Computed values

Calculations on ZnIn2S4 (ZIS) [P-42m, #111] with PET-OMat-S (machine-learned potential) yield an E_form of -0.64 eV per atom.
With HSEsol, we obtain for a (001) slab of PtAu4Ag4 [I4/mmm, #139] (4.1 Å slab) a computed bandgap of 0.00 eV.
Calculations on CdCo2F6 [P-31m, #162] with HSE06 yield a net spin moment of 0.67 μB per atom.
Calculations on a (10-10) slab of Au5Cu [P-62m, #189] (8.5 Å slab) with HSE06 (remark: doubtful) yield a density of electronic states g(E) within roughly 0.2 eV on either side of the Fermi level of 0.222 states/eV per atom.
With GGA-PBEsol, we obtain for a Br atom occupying a B lattice site (Br_B) in B27-titanium monoboride (sublattice concentration 1/16) an energy of substitution of 3.19 eV.
Calculations on MgSiO3 post-perovskite [Cmcm] with r2SCAN+rVV10 yield a computed bandgap of 6.07 eV. In the lab, MgSiO3 (enstatite, Pbca) shows a band gap of 8.8 eV (300 K, normal-incidence specular reflectance).
Calculations on a film, in (110) orientation, of Sr2CaMg3 (film thickness ~9 Å, plane indexed on the ordered lattice) with HSE06 yield a computed bandgap of 0.00 eV.
Calculations on Zr3Ti3GaSb2 [P-62m, #189] with r²SCAN yield a density of electronic states g(E) within roughly 0.4 eV on either side of the Fermi level of 0.512 states/eV per atom.
With GGA-PBEsol, we obtain for a (11-20) slab of In5N3P2 [R3m, #160] (3.7 Å slab) an electron affinity (EA) of 4.04 eV.
Calculations on a neutral Ir antisite on the Zn site (Ir_Zn) in Sc3Ir2Zn [P4/mmm, #123] (24-site supercell) with r²SCAN yield a mean outward relaxation of the nearest neighbours around the defect of -0.017 angstrom and a greatest distance moved by any host atom of 0.029 angstrom.
Calculations on a Se atom occupying a P lattice site (Se_P) (8-fold site) in CsZn4P3 [P4/mmm, #123] (sublattice concentration 1/12) with r²SCAN (remark: doubtful) yield an energy of substitution of 0.00 eV.
Calculations on Ti2MnRh2AuAlGa [I212121, #24] with HSE06 yield an E_form of -0.61 eV per atom.
Calculations on a Nb atom occupying a Zr lattice site (Nb_Zr) in Mg2ZrRh4Ge [P4/mmm, #123] (sublattice concentration 1/4) with r²SCAN yield an energy of substitution of 1.26 eV.
With r²SCAN, we obtain for a (010) slab of In3BiTe [P21/m, #11] (4.7 Å slab) a vacuum work function of 4.16 eV.
Calculations on a Hf atom occupying a Sc lattice site (Hf_Sc) in ScAg3Al2 [P63/mmc, #194] (sublattice concentration 1/6) with r²SCAN yield a unit-cell parameter a of 4.504 angstrom, a lattice constant c of 11.96 angstrom, a mean distance between the dopant and its 14 nearest neighbours of 3.022 angstrom and an atomic volume change ΔΩ/Ω0 of -0.210 %.
With GGA-PBEsol, we obtain for the (010) surface of Ca3Sc2HfAs6 [C2/m] (5.9 Å film) a density of electronic states g(E) within roughly 0.2 eV on either side of the Fermi level of 0.535 states/eV per atom.